Simulation summary

LAK on r2SCAN geometries predicts that a Zn atom (bonded to 4 O; 3.27 Å from the defect) at interstitial H (charge -1; as H on metal; nearest metals Zn at 1.6 Å, Zn at 1.9 Å, Ga at 2.2 Å, Ga at 3.0 Å and Ga at 3.1 Å) in gallium zinc oxide (amorphous, 1 Ga per 1 Zn) (remark: such values missed their lab check; a learned potential made the glass; usually not the lowest form at this charge) has a ⁶⁷Zn quadrupole coupling C_Q (eQV_zz/h) of 10.5 MHz.
vdW-DF2 predicts that NMe3 adsorbed on bare Mo(110) (coverage 0.89 per nm², intact) (remark: the same calculation in r2SCAN+rVV10 missed its lab check) has a binding energy to the surface (negative if bound) of -0.84 eV.